Formula	Space group	System	Theory	Result
NiPtGe₂	Pmn2₁	-1% uniaxial strain along [010]	PET-OMat-S (machine-learned potential)	atomic volume 15.5 A^3/atom
ordered Ge₀.₂₅Si₀.₇₅	P2/m	+0.5% uniaxial strain along [100]	GFN1-xTB (tight binding)	minimum optical phonon frequency ω_min at the Γ point (imaginary modes negative) 68.25 cm^-1
ScYBN₃	Pm	-	GGA-PBE	computed band gap Eg 0.88 eV
epsilon-indium monoselenide	P-6m2	-1.6% biaxial strain in the (0001) plane	PBE+D3(BJ)	strain energy per atom 3.642 meV per atom; average in-plane normal stress (+ tensile, − compressive) -1.269 GPa